Fe13Ge2 (space group P-1), (023) surface by DFT (r2SCAN) → work function 4.70 eV